[RPBE ΔSCF on r2SCAN+rVV10 geometries] clean RuAl(110) surface, Br atom (bonded to 2 Ru of the surface) of adsorbed atomic Br, coverage 1.00 per nm² (remark: not checked against measurements): ΔBE(Br 3d5/2) vs. Br bonded to H in HBr(g) (adsorbate-free surface work function Φ added) = -3.81 eV
[PBEsol ΔSCF on r2SCAN+rVV10 geometries] clean Ru(0001), Br atom (bonded to H, and to Ru of the surface) of intact adsorbed HBr, coverage 0.99 per nm² (remark: not checked against measurements; at best metastable, as a reacted form is lower): ΔBE(Br 3d5/2) vs. Br bonded to H in HBr(g) (adsorbate-free surface work function Φ added) = -1.65 eV
[r2SCAN ΔSCF on r2SCAN+rVV10 geometries] bare Si(100) p(2×2) surface with tilted dimers, Br atom (in Br3Si; bonded to Si; one of 3 alike) of reacted SiBr4 (split into Br3Si (on Si) and Br (on Si)), coverage 0.85 per nm² (remark: not checked against measurements; other products may be lower): Br 3d5/2 BE shift (reference: Br attached to Si in SiBr4 vapor) = -1.66 eV, Br 3d5/2 initial-state shift vs. Si-bound Br in SiBr4(g) = -0.03 eV, Br 3d5/2 final-state shift (screening part only) vs. Si-bonded Br in SiBr4(g) = -1.63 eV
[HSE06 ΔSCF on r2SCAN+rVV10 geometries] SiO2 (amorphous, 4.1 surface OH per nm²), Br atom (bonded to Hf; accepting an H bond from O; one of 4 alike) of intact adsorbed HfBr4, coverage 0.69 per nm² (remark: not checked against measurements; one small patch, and a learned potential made the glass; the surface is metastable, as it has a lower form): Br 3d5/2 BE shift (reference: Br attached to Hf in HfBr4 vapor) = -1.74 eV
[PBEsol ΔSCF on r2SCAN+rVV10 geometries] clean Cu(111), Br atom (bonded to 3 Cu of the surface; one of 2 alike) of reacted SnBr4 (split into Br2Sn (on Cu) and 2 × Br (on Cu)), coverage 1.14 per nm² (remark: not checked against measurements; other products may be lower): ΔBE(Br 3d5/2) vs. Br bonded to Sn in SnBr4(g) (adsorbate-free surface work function Φ added) = -2.53 eV
[PBEsol ΔSCF on r2SCAN+rVV10 geometries] HfO2 (amorphous, 6.7 surface OH per nm²), Br atom (bonded to Hf, and to Hf of the surface) of intact adsorbed HfBr4, coverage 0.84 per nm² (remark: not checked against measurements; one small patch, and a learned potential made the glass): Br 3d5/2 BE shift (reference: Br attached to Hf in HfBr4 vapor) = -2.87 eV
[PBEsol ΔSCF on r2SCAN+rVV10 geometries] Al2O3 (amorphous, 7.2 surface OH per nm²), Br atom (bonded to Hf; one of 3 alike) of intact adsorbed HfBr4, coverage 0.90 per nm² (remark: not checked against measurements; one small patch, and a learned potential made the glass; the surface is metastable, as it has a lower form; a bond of the surface opens): Br 3d5/2 BE shift (reference: Br attached to Hf in HfBr4 vapor) = -2.95 eV